Q: What does LAK on r2SCAN geometries give for a Zn atom (bonded to 4 O; 2.27 Å from the defect) at interstitial H (charge +1; as a hydroxyl; nearest metals Zn at 2.3 Å, Zn at 2.4 Å, Zn at 2.5 Å, In at 2.6 Å and Zn at 2.7 Å) in In-Zn-O in the amorphous phase (In:Zn at. ratio 1:2) (remark: such values missed their lab check; a learned potential made the glass; includes a lasting rearrangement of the glass)?
A: The C_Q (e²qQ/h) of ⁶⁷Zn is 31.1 MHz.